r2SCAN+rVV10 run on a free-standing (110) film of 8 cation layers cut from polar orthorhombic (Pca21) HfO2, polar axis c, with 1 × (3 O replaced by 2 N) on each face per 36 Å² cell (remark: the same calculation in HSE06 missed its lab check; the k-mesh can miss a band edge) finished: ionisation potential from the bulk valence band maximum averaged over the two faces = 6.11 eV
HSE06 on r2SCAN+rVV10 geometries run on a free-standing (001) film of 6 cation layers cut from tetragonal (P42/nmc) Hf0.5Zr0.5O2, indexed on a 3.6 × 3.6 × 5.2 Å cell, Hf and Zr in alternate planes, with 1 H2O taken up on each face per 26 Å² cell (remark: not checked against measurements; the film left that phase as it relaxed, and what it became depends on the search; sensitive to the arrangement of H; the k-mesh can miss a band edge) finished: ionization energy of the surface with the higher vacuum level = 7.86 eV, IE (lower-E_vac face) = 7.65 eV, electron affinity Eea of the termination with the higher vacuum energy = 2.34 eV, EA (lower-vacuum-level face) = 2.13 eV, theoretical band gap (counting any surface states) = 5.5 eV
one-shot HSE06 on r2SCAN+rVV10 orbitals and geometries run on vacuum-separated ZrO2 (210) slab containing 5 cation planes and constructed from the antipolar orthorhombic structure (space group Pbca), indexed on a 10.1 × 5.3 × 5.1 Å cell, bare (remark: this method missed its lab check; the k-mesh can miss a band edge) finished: ionisation energy from the bulk band edge (face with the higher vacuum level) = 7.12 eV, IP (bulk VBM, lower-vacuum-level side) = 7.01 eV